Formula & Space group & System & Theory & Remark & Substitution energy [eV] \\
\hline
MgCd$_{2}$Zn$_{2}$S$_{5}$ & No. 160 & Se replacing S (site 2 of 5), 1/20 substitution & DFT (LDA) & doubtful: it includes the strain energy of another functional's geometry & 0.65 \\